First-principles data

When the O_i–Au_Si pair in elemental silicon (Si) (charge 0, spin 1/2, about Cs symmetry, nucleus: Si with 3 Si at 2.33 to 2.40 Å and 1 Au at 2.37 Å, 4.11 Å from the atom with the most spin) is calculated with r²SCAN on HSE06 geometries (remark: the isotropic part lacks core polarization), the isotropic hyperfine constant a(²⁹Si) is 15.3 MHz and the anisotropic ²⁹Si hyperfine constant b (A∥ = a + 2b) is 0.60 MHz.
We ran r²SCAN on HSE06 geometries on the H_i–Ge_Si pair in beta-trisilicon tetranitride (charge 0, spin 1/2, about Cs symmetry, nucleus: Si with 4 N at 1.71 to 1.77 Å, 2.77 Å from the atom with the most spin, mean of 2 alike) (remark: this charge is never the stable one; the isotropic part lacks core polarization) and found that its isotropic hyperfine constant a(²⁹Si) is 1.58 MHz and its anisotropic ²⁹Si hyperfine constant b (A∥ = a + 2b) is -1.12 MHz.
We ran r²SCAN on HSE06 geometries on the V_Si–V_C pair in 4H-carborundum (4H polytype, charge +1, spin 3/2, on the hexagonal site of C and the hexagonal site of Si, about C3v symmetry, nucleus: Si with 4 C at 1.85 to 1.89 Å, 1.85 Å from the atom with the most spin, mean of 3 alike) (remark: a state with opposed spins is lower; not HSE06's ground state; the isotropic part lacks core polarization) and found that its isotropic hyperfine constant a(²⁹Si) is 10.5 MHz and its anisotropic ²⁹Si hyperfine constant b (A∥ = a + 2b) is 0.09 MHz.